First-principles data

Crystal  Case  Functional  Remark  Mean Born dynamical charge of niobium in the a direction [e]  Average Born effective charge of Nb along the b axis [e]  Mean Z*cc(Nb) [e]  Mean Born dynamical charge of oxygen in the a direction [e]  Average Born effective charge of O along the b axis [e]  Mean Z*cc(O) [e]
(Nb, Li)-codoped rock-salt MgO (2 Nb and 6 Li replacing Mg, 16 formula units)  lowest arrangement found, stress-free, space group Fmmm, pseudocubic axes a ≤ b ≤ c  PBEsol on r²SCAN+rVV10 geometries  not checked against measurements  5.23  4.91  4.91  -2.08  -2.06  -2.06